otherwise hydrogen-terminated Si(111) surface, band of the Si-Si stretch of SiH3 bonded to Si (mixed with the motion of the slab's own bonds; one mode per cell) at the reacting site after the step SiH4(g) → SiH3* + H* (at two neighbouring top atoms (bare Si and bare Si)), computational cell 1.2 nm² in area
functional: GGA-PBEsol
remark: the product may have lower forms
harmonic vibrational frequency: 447 cm⁻¹

α-cristobalite SiO2(101) with 4.9 single silanols per nm², band of the antisymmetric Si-O stretch of O bonded to two Si (one mode per cell) at the reacting site after the step O-H* + Si(nPr)Cl3 → O-Si(nPr)Cl2* + HCl, 1.6 nm² cell
functional: GGA-PBEsol
remark: such values missed their lab check in r2SCAN+rVV10; the product may have lower forms
harmonic vibrational frequency: 1086 cm⁻¹